Calculated properties

HSE06 on r2SCAN+rVV10 geometries predicts that w-Al$_{0.67}$Sc$_{0.33}$N:Gd with Gd at 12.5% of cation sites (no applied stress, one SQS realization with cell contents Al$_{26}$Sc$_{16}$Gd$_6$N$_{48}$) (remark: this method missed its lab check; 4f levels left out) has a theoretical band gap (counting any defect levels) of 4.13 eV.
rev-vdW-DF2 gives the band of the C-C stretch of CH bonded to two C (mixed with the bend of CH bonded to two C; skeletal bend at Si bonded to C and three O; the 3rd highest in wavenumber of 4 such; one mode per cell) at the reacting site after the step O-H* + SiPh(OMe)3 → O-SiPh(OMe)2* + MeOH on α-cristobalite SiO2(101) with 4.9 single silanols per nm² (1.6 nm² cell) (remark: not checked against measurements; the product may have lower forms) an IR intensity per cell from the dynamic dipole normal to the surface of 1.1 km/mol.
HSE06 on r2SCAN geometries gives a Zn atom (bonded to 4 O at 1.94 to 1.99 Å) in a-InGaZnO$_4$ (melt-quench model no. 6, without defects) (remark: such values missed their lab check; a learned potential made the glass) a ⁶⁷Zn quadrupole coupling constant (C_Q) of -14.5 MHz.
r2SCAN on r2SCAN+rVV10 geometries predicts that a free-standing (010) slab of monoclinic (P21/c) ZrO$_2$ with 6 cation layers (H$_2$O coverage of 3 per 27 Å² on each side) (remark: not checked against measurements; some molecules are loosely bound and turn easily; sensitive to the arrangement of H) has a magnitude of the vacuum potential step across the slab of 0.02 eV.
harmonic transition-state theory on r2SCAN+rVV10//rev-vdW-DF2 predicts that the reaction Ni(acac)2* → Ni(acac)* + acac* on Ni/Si-terminated NiSi(111) (acac: acetylacetonate) (remark: the same calculation in rev-vdW-DF2 missed its lab check on barriers; an adsorbed state has a lower form, perhaps behind a barrier; DFT didn't follow the whole path) has a log10 of the forward rate coefficient in s⁻¹ at 200 °C of 13.0, a log10 of the forward rate coefficient in s⁻¹ at 300 °C of 13.1 and a log10 of the forward rate coefficient in s⁻¹ at 400 °C of 13.1.
PBEsol on HSE06 geometries predicts that copper in an interstitial position in monoclinic HfO$_2$ (#14) (charge +2, spin 1/2, about Ci symmetry, nucleus: Cu with 4 O at 1.90 to 1.91 Å and 2 Hf at 2.55 Å, part of the defect and with the most spin) (remark: transition-metal guests' couplings missed their lab check; the orbital term is left out, and may be large) has an anisotropic part (A∥ − A$_{iso}$)/2 of the ⁶³Cu hyperfine interaction of -204 MHz.
non-spin-polarized r2SCAN+rVV10//rev-vdW-DF2 in VASP gives the reaction RuH(PF3)* → Ru(PF3)* + H* on CsCl-type RuSi(110) (remark: the same calculation in rev-vdW-DF2 missed its lab check; these minima needn't be the lowest) a forward barrier height from the neighbouring reactant-side minimum to the transition state of 0.690 eV and a reverse activation energy relative to the adjacent product-side local minimum of 0.111 eV.
r²SCAN gives arsenic replacing nitrogen in cubic BN (remark: this charge state isn't settled) a nearest-neighbor As-B distance (charge state +2) of 1.80 Å and an off-center displacement of As (charge state +2) of 0.07 Å.